DFT results

compound & space group & case & method & remark & result \\
\hline
orthorhombic ZrNb5N6 & Cmmm & - & PBE & - & mean atomic volume 11.0 A^3/atom \\
rhombohedral NaPO3 & R-3c & +3% isotropic strain within the (0001) plane & r2SCAN & - & strain along the (0001) plane normal -2.133 % \\
trigonal ScLuAl2O6 & P-3m1 & - & WC & - & reciprocal of the direction-averaged inverse hole effective mass 1.118 m₀ \\
monoclinic Cd4SSeTe2 & Pm & -1.5% isotropic strain within the (001) plane & Stillinger-Weber (force field) & without LO-TO splitting & highest optical phonon frequency at Γ 343 cm⁻¹ \\
cubic VGe3 & Pm-3n & at the lattice parameters of NbGe3 & PBE & - & net magnetic moment μ 0.48 μB/atom \\
PbGe3 & P3m1 & - & PBE+D3(BJ) & without LO-TO splitting & highest optical phonon frequency at Γ 240 cm⁻¹ \\
monoclinic ZrSe2 & P21/c & - & PBE & - & mean atomic volume 24.1 A^3/atom \\
rhombohedral NaTaS3 & R3c & - & PBEsol & - & electron band mass 0.51 m₀ \\
orthorhombic Pb2ZrTiO6 & Imm2 & [010], [001] shear strain component = +4.5% & WC & - & theoretical bandgap 2.37 eV \\
B2 NdCd & - & +2% isotropic strain within the (110) plane & SevenNet-l3i5 (machine-learned potential) & - & mean atomic volume 29.5 A^3/atom \\
trigonal PtSeTe & P-3m1 & P-3m1 atomic arrangement with 25% mixed pairs & PBE+D3(BJ) & - & formation energy from the elements -0.36 eV per atom \\
Hg5STe4 & R3m & - & Stillinger-Weber (force field) & without LO-TO splitting & highest optical phonon frequency at Γ 312 cm⁻¹ \\